PBEsol gives P segregated to the Σ3(110) twist grain boundary of bcc Mo (solute coverage of one atom per 0.84 nm²) (remark: only its sign in r2SCAN was checked against measurements) an effect of solute on work of separation, per solute atom, Rice-Wang (positive = cohesion-enhancing, negative = embrittling), ground-state solute site on either fracture surface of -1.68 eV.
RPBE predicts that Li2RhAl (F-43m) (remark: not checked against measurements) has a resistivity–mean free path product, constant-λ approximation of 9.94 ×10⁻¹⁶ Ω m².
r2SCAN gives a Zn atom (bonded to 3 O and 1 H; to 3 O without the defect; 1.75 Å from the defect) at an O vacancy holding one H (charge -1; as H on metal; the missing O was bonded to 4 Zn; nearest metals Zn at 1.4 Å, Zn at 1.6 Å, Zn at 1.8 Å, Zn at 2.2 Å and Zn at 3.6 Å) in amorphous gallium-zinc oxide (1:5 Ga:Zn) (remark: such values missed their lab check; a learned potential made the glass; metals trap two of the electrons, and in HSE06 such forms are almost never as stable as charge +1) a ⁶⁷Zn C_Q of 26.3 MHz and a quadrupolar asymmetry of 0.50.
HSE06 on r2SCAN geometries gives an O atom (bonded to 2 In and 1 Zn; 3.17 Å from the defect) at an O vacancy (charge +2; the missing O was bonded to 2 In and 2 Zn; nearest metals Zn at 2.5 Å, Zn at 2.5 Å, In at 2.5 Å, In at 3.0 Å and Zn at 3.1 Å) in amorphous In-Ga-Zn oxide (In:Ga:Zn = 2:1:3) (remark: such values missed their lab check; a learned potential made the glass) a ¹⁷O C_Q of -5.58 MHz.
r2SCAN+rVV10 predicts that the ligand transfer O* + SOCl2 → O-SOCl* + Cl*, which hands Cl to a top Si atom (originally bonded to 4 O) on amorphous SiO2 with 1.4 free OH per nm² (1.45 nm² cell) (remark: not checked against measurements; one patch of a glass that a learned potential made; the site is in a strained three-membered ring; the surface is metastable, as it has a lower form) has a reactant adsorption energy before reaction (negative means binding) of -0.75 eV and a reaction energy from the separated reactants to the product of -1.38 eV.
r2SCAN predicts that an extra H atom in amorphous WN (in one cell, at the most stable site, with nearby atoms N 1.03, N 2.33, N 2.40 Å away) (remark: a learned potential made the glass) has an AIM charge of H of 0.46 e, a partial atomic volume Ω_H (rough estimate) of 0.0 Å3 and a max. displacement u_max of the host atoms (reached by N) of 0.31 Å.
rev-vdW-DF2 gives the reaction Ir(EtCp)(chd)(g) + 69/2 N2O(g) → Ir(s) + 13 CO2(g) + 69/2 N2(g) + 17/2 H2O(g) (chd: 1,3-cyclohexadiene) (remark: this method missed its lab check, putting depositions too far uphill) a reaction energy from total electronic energies of -81.63 eV, a ΔG at 200 °C with each gas at 1 bar of -98.00 eV, a ΔG at 300 °C with each gas at 1 bar of -101.09 eV and a ΔG at 400 °C with each gas at 1 bar of -104.24 eV.
transition-state theory on CCSD(T)//PBE0-D3(BJ) predicts that the gas-phase reaction GaMe2Cl + HF → GaMeFCl + CH4 (remark: not checked against measurements; the barrier from the reactants' complex may be much higher) has a log10 of the rate per molecule in s⁻¹ at a co-reactant partial pressure of 100 Pa and 200 °C of -2.1, a log10 of the rate per molecule in s⁻¹ at a co-reactant partial pressure of 100 Pa and 300 °C of -1.2 and a log10 of the rate per molecule in s⁻¹ at a co-reactant partial pressure of 100 Pa and 400 °C of -0.6.
transition-state theory with Eckart tunneling on PBE0-D3(BJ)//ωB97X-D3(BJ) predicts that the gas-phase ligand exchange Ru(EtCp)2 + AlH3 → RuH(EtCp) + AlH2(EtCp) (remark: not checked against measurements; in ωB97M-V at 300 °C it's limited by the products' separation, so only an upper bound) has a decadic logarithm of the reaction rate constant in cm³ per molecule per second at 100 °C in the high-pressure limit of -43.8, a decadic logarithm of the reaction rate constant in cm³ per molecule per second at 200 °C in the high-pressure limit of -35.7, a decadic logarithm of the reaction rate constant in cm³ per molecule per second at 300 °C in the high-pressure limit of -30.4 and a decadic logarithm of the reaction rate constant in cm³ per molecule per second at 400 °C in the high-pressure limit of -26.6.
r2SCAN ΔSCF predicts that an O atom (neighbours Zn at 1.90 Å (which has 3 O), Zn at 1.90 Å (4 O), In at 2.06 Å (6 O); 3.2 Å from the defect) at an O vacancy holding one H (charge -1; as H on metal; the missing O was bonded to 1 In, 1 Ga and 1 Zn; nearest metals In at 1.7 Å, In at 2.0 Å, In at 2.3 Å, Zn at 2.3 Å and Zn at 3.7 Å) in amorphous mixed oxide of indium, gallium and zinc in the atomic proportions 5:1:6 (remark: not checked against measurements; a learned potential made the glass; the structure isn't a minimum in HSE06; metals trap two of the electrons, and in HSE06 such forms are almost never as stable as charge +1; without the cell's charged background, about 0.2 eV higher per unit of positive charge) has a ΔBE(O 1s) relative to the O mean in the defect-free film of -0.36 eV.
PBEsol on HSE06 geometries gives a native oxygen interstitial in m-zirconia (charge -1, spin 1/2, about C1 symmetry, nucleus: Zr with 8 O at 2.06 to 2.37 Å, 2.36 Å from the atom with the most spin) (remark: this charge is never the stable one; the isotropic part is numerically unsure by about 3 MHz; the isotropic part lacks core polarization) an a_iso(⁹¹Zr) of 3.91 MHz.
r2SCAN+rVV10 predicts that Cl/Ag(111) with 10.4 Cl atoms nm⁻² adsorbed on the originally clean surface (simulation cell with a 0.86 nm² cross-section parallel to the surface) (remark: a rebuilt layer, which a real surface needn't reach) has a n_bb,broken per simulation cell of 35.
HSE06 ΔSCF on r2SCAN+rVV10 geometries gives a surface N atom (bonded to H and Si, and to Hf of the adsorbate; accepting an H bond from N; 0.1 Å above the adsorbate-free surface's top heavy atom) beside the adsorbed product of the step N-H* + Hf(NEtMe)4 → N-Hf(NEtMe)3* + HNEtMe on β-Si3N4(0001) with 6.0 NH2 and 6.0 NH per nm² (coverage 0.67 per nm²) (remark: its lab check passed, but had no case like this; the product may have lower forms) a N 1s core ionization energy (relative to the vacuum level of the surface with no adsorbate, calibrated using one experimental peak) of 400.31 eV and a ΔBE(N 1s) vs. the substrate peak of -0.12 eV.
r2SCAN predicts that a (415̄3) twin in MoP (WC prototype) (remark: not checked against measurements) has a reversible work of separation into plain, relaxed crystal faces of 2.68 J/m^2 and a single-crystal cleavage work parallel to the boundary planes of 4.61 J/m^2.
CCSD(T)//ωB97X-D3(BJ) gives the gas-phase ion-pair formation e⁻ + SnH2(py) → SnH2⁻ + pyridine⁺ + e⁻ (py: pyridine) (remark: not checked against measurements) a thermochemical reaction threshold ΔE(0 K) of 8.97 eV.
HSE06 predicts that a zinc substitutional on boron in boron nitride (BN) (#216) (defect charge of -1) has an isotropic on-site force constant of Zn of 30.5 eV/Å².